DFT results

Task: estimate the transition-state theory on HSE06-D3(BJ)//r²SCAN+rVV10 result for the reaction O-H* + SiMe3Cl + H2O → O-SiMe3* + HCl + H2O (first ligand exchange) on hydroxylated (101) surface of α-cristobalite SiO2, 4.9 OH nm⁻², all single silanols (1.63 nm² cell) (remark: r2SCAN+rVV10 missed its lab check on barriers).
Answer: log10 of the surface reaction rate constant in s⁻¹, starting from the adsorbed state, at 100 °C -5.8, log10 of the surface reaction rate constant in s⁻¹, starting from the adsorbed state, at 200 °C -2.3, log10 of the surface reaction rate constant in s⁻¹, starting from the adsorbed state, at 300 °C 0.0 and log10 of the surface reaction rate constant in s⁻¹, starting from the adsorbed state, at 400 °C 1.6

Q: What does PBEsol ΔSCF on r²SCAN+rVV10 geometries give for a surface Ga atom (bonded to 3 O, and to Co of the adsorbate; 1.9 Å below the adsorbate-free surface's top heavy atom) beside intact adsorbed CoCp(CO)2 on bare a-InGaZnO4 surface (coverage 0.86 per nm²) (remark: its lab check passed, but had no case like this; one small patch, and a learned potential made the glass; its calibration, in a metal, may not carry over; a bond of the surface opens)?
A: The Ga 2p3/2 core-level binding energy (CLBE, from the surface's pre-adsorption vacuum level, aligned to one measured peak) is 1122.38 eV.